[r2SCAN+rVV10] Ag₃(PF₆)F₂ (C222): mean electron mass = 0.79 m_e
[DFT-r2SCAN] Sc₃PdS (Cmcm): width of hyperbolic range = 0.00 eV, mean interband ε2 from 800 to 2500 nm = 33